First-principles data

crystal & symmetry & theory & energy of mixing from Hf2SnS6 and Hf2TiS6 in the C2/m structure [meV/atom] \\
\hline
SnTiHf$_{4}$S$_{12}$ & P-1, No. 2 & vdW-DF-cx & 14.48 \\